Calculated properties

Calculations on antipolar orthorhombic Pbca HfO<sub>2</sub> with cation fractions of 6.25% yttrium and 6.25% vanadium (no applied stress, one SQS realization with cell contents Hf<sub>28</sub>Y<sub>2</sub>V<sub>2</sub>O<sub>64</sub>) with r²SCAN+rVV10 yield an effective coordination number of Y of 6.8, a mean bond length of Y of 2.258 Å, an effective coordination number of Hf of 6.8, a mean bond length of Hf of 2.130 Å, an effective coordination number of V of 5.9 and a mean bond length of V of 1.945 Å.